ωB97X-D3(BJ) gives a ligand-transfer intermediate in the gas-phase reaction TaI₅ + BH₃ → TaHI₄ + BH₂I (spin multiplicity 1, containing both the breaking and the forming bonds) a r(B–I) for the bond made in the reaction of 2.29 Å and a Mayer bond order for the boron–iodine bond established in the course of the reaction of 0.73.
ωB97X-D3(BJ) gives the gas-phase ligand-exchange reaction BCl₃ + AlI₃ → BCl₂I + AlClI₂ an interatomic distance R(B-I) of the newly created bond in the first product of 2.11 Å, a Mayer bond order (MBO) of the newly formed B–I bond in the first product of 1.32 and a Hirshfeld stockholder charge on the first product's boron atom of 0.11 e.
ωB97X-D3(BJ) gives a ligand-transfer intermediate in the gas-phase reaction TiI₄ + BCl₃ → TiClI₃ + BCl₂I (spin multiplicity 1, containing both the breaking and the forming bonds) a r(B–I) for the bond made in the reaction of 2.31 Å and a Mayer bond order for the boron–iodine bond established in the course of the reaction of 0.78.
ωB97X-D3(BJ) gives gaseous BI⁻ (doublet, anion of: boron monoiodide) a B-I internuclear distance of 2.370 Å.